First-principles data

At the r2SCAN meta-GGA level, Sr3In in Fm-3m, #225 shows a crystal density of 3.92 g/cm³, an E_hull (compound itself excluded from the hull) of 157 meV per atom, a cohesive energy per atom of 2.13 eV per atom and an electronic density of states at the Fermi level N(EF) of 0.68 per eV per atom.
At the r2SCAN meta-GGA level, NiPt2Cu in P4/mmm, #123 shows a heat of formation of -0.14 eV per atom.
At the optB86b-vdW level, BiCl3 in Cmcm, #63 shows a heat of formation of -1.18 eV per atom. Experiment gives BiCl3 (phase not stated) a formation enthalpy of -379.1 kJ/mol (298 K).
At the r2SCAN meta-GGA level, Li3ReO5 in P-1, #2 shows a conduction-band density of states effective mass of 5.08 m_e, a lightest principal electron mass of 2.39 m_e, a heaviest principal electron mass of 6.31 m_e, a splitting between the lowest and next conduction bands at the conduction band minimum of 0.37 eV, a hole density-of-states effective mass of 11.98 m_e and a mh* along the lightest direction of 2.71 m_e.